DFT results

compound	symmetry	system	functional	density of states within about 0.4 eV of the Fermi level [states/eV per atom]
Sc3Ni4P4	C2/m	neutral P vacancy (6-fold site), 33-atom cell	HSE06	0.271